Simulation summary

Task: estimate the PBE result for hexagonal lanthana (uniaxial ε_[1-100] = +2%, ε_⊥ = 0) (remark: doubtful).
Answer: mean electron mass 1.56 electron masses

Task: estimate the optB88-vdW result for ScN (scandium mononitride) (space group P63/mmc, no. 194) (+1.5% (0001) biaxial strain).
Answer: mean electron mass 0.38 electron masses

Q: What does mBJ give for LaScNb2O8 (lanthanum scandium niobium oxide) (space group I-4, no. 82) (remark: doubtful)?
A: The mean electron mass is 4.31 electron masses.

Task: estimate the mBJ result for Hf2ZrSnO8 (space group P-42m).
Answer: mean electron mass 1.88 electron masses

Task: estimate the PBEsol result for Au2BiScO4 (gold bismuth scandium oxide) (space group P-3m1, no. 164).
Answer: mean electron mass 0.49 electron masses

Task: estimate the PBE result for InGaS3 (indium gallium sulfide) (space group C2/m, no. 12).
Answer: mean electron mass 0.12 electron masses

Q: What does GLLB-SC give for MgCdZn2S4 (magnesium cadmium zinc sulfide) (space group Pm, no. 6)?
A: The mean electron mass is 0.22 electron masses.

Task: estimate the LDA result for Li6O2ClBr (space group P4/mmm, no. 123) (-2% (001) biaxial strain).
Answer: mean electron mass 0.40 electron masses

Task: estimate the PBE result for Os2GaP (space group P21) (remark: doubtful: the gap is so narrow that the bands may be inverted).
Answer: mean electron mass 1.48 electron masses

Task: estimate the PBE result for Al6P3As2Sb (space group C2, no. 5) (shear strain of +3.6% between the [010] and [001] directions).
Answer: mean electron mass 0.28 electron masses

Task: estimate the PBE result for Nb2O5 (space group Pmmn) (+2.25% biaxial strain in the (010) plane, other dimensions held).
Answer: mean electron mass 0.76 electron masses
In the lab, unstrained Nb2O5 (phase not stated) shows an electron mass of 3 m_e (density-of-states).

Task: estimate the PBEsol result for In2GeSiO7 (space group Cm, no. 8) (-1.5% (001) biaxial strain).
Answer: mean electron mass 0.30 electron masses

Task: estimate the PBE result for Ag3CuI4 (space group P-43m).
Answer: mean electron mass 0.17 electron masses

Task: estimate the PBEsol result for ScInN2 (scandium indium nitride) (space group Pmn21, no. 31) (+2.4% uniaxial strain parallel to [001]).
Answer: mean electron mass 0.33 electron masses

Task: estimate the RPBE result for Pb2HfTiO6 (lead hafnium titanium oxide) (space group I4mm, no. 107) ((100) in-plane biaxial strain of +2%, no out-of-plane cell relaxation) (remark: doubtful).
Answer: mean electron mass 0.69 electron masses

Q: What does r²SCAN give for LiNbS3 (lithium niobium sulfide) (space group R3c, no. 161)?
A: The mean electron mass is 0.75 electron masses.

Task: estimate the PBE+D4 result for KLi2F3 (potassium lithium fluoride) (space group Immm, no. 71) (at 4.5 gigapascals).
Answer: mean electron mass 0.66 electron masses

Task: estimate the PBE+D3(BJ) result for vacancy-ordered double perovskite cesium tin(IV) chloride (space group Fm-3m, no. 225).
Answer: mean electron mass 0.69 electron masses

Task: estimate the PBEsol result for MgCdZn8O10 (space group P3m1) (remark: doubtful: the gap is so narrow that the bands may be inverted).
Answer: mean electron mass 0.15 electron masses

Q: What does GFN1-xTB (tight binding) give for WMoS3Se (space group Cm, no. 8) (-0.75% (100) biaxial strain) (remark: doubtful: it relaxed to a cell whose proportions differ from the given one's by over 8%)?
A: The mean electron mass is 0.98 electron masses.

Task: estimate the PBEsol result for a two-dimensional structure of In2GaAlSe6 (indium gallium aluminum selenide) (both in-plane lattice constants changed by +1.5%).
Answer: mean electron mass 0.32 electron masses

Q: What does PBE+D3(BJ) give for Sn3Ge3N8 (space group R-3m) (+2.25% biaxial strain in the (0001) plane, other dimensions held)?
A: The mean electron mass is 0.09 electron masses.

Task: estimate the PBEsol+D3 result for Ga3AlP4 (gallium aluminum phosphide) (space group Amm2, no. 38).
Answer: mean electron mass 0.27 electron masses

Q: What does LDA give for YScAlN3 (space group Cm) (+2% uniaxial strain along [010]) (remark: doubtful: the gap is so narrow that the bands may be inverted)?
A: The mean electron mass is 0.28 electron masses.